{"formula": "atomic H adsorbed on Al-terminated θ-CuAl2(001) precovered with 16.4 H per nm²", "case": "1.83 nm² cell", "xc": "rev-vdW-DF2", "remark": "the surface itself rearranges; may include a further rebuilding of the surface", "d_min(H–Cu), adsorbate H to surface Cu [Å]": 1.58, "d_min(H–Al), adsorbate H to surface Al [Å]": 1.80}